Calculated properties

Crystal	Symmetry	Method	Result
AgCoRhF6	P312	r²SCAN+U	electron density-of-states effective mass 8.0 m₀; effective density of states for electrons at T = 300 K 5.7e+20 cm^-3; energy offset of the next same-spin conduction band 0.03 eV; spin splitting between the conduction band edges 0.01 eV; effective hole mass 4.5 m₀; m_dh* 4.9 m₀
RbNaPb2As2	P3m1	r²SCAN+rVV10	electron density-of-states effective mass 0.41 m₀; effective density of states for electrons at T = 300 K 6.6e+18 cm^-3; energy offset of the second conduction band from the first 0.52 eV; effective hole mass 0.41 m₀; m_dh* 1.4 m₀; effective DOS N_v (T = 300 K) 4.3e+19 cm^-3
C1 I1 N3 Y2	Cmmm	r2SCAN	electron density-of-states effective mass 0.72 m₀; effective density of states for electrons at T = 300 K 1.5e+19 cm^-3; energy offset of the second conduction band from the first 1.13 eV; effective hole mass 1.5 m₀; m_dh* 1.8 m₀; effective DOS N_v (T = 300 K) 6.3e+19 cm^-3
C4H4N6O7	P-1	r²SCAN+rVV10	electron density-of-states effective mass 9.8 m₀; effective density of states for electrons at T = 300 K 7.7e+20 cm^-3; energy offset of the second conduction band from the first 0.00 eV; m_dh* 20 m₀; effective DOS N_v (T = 300 K) 2.3e+21 cm^-3; E(VB) − E(VB−1) 0.01 eV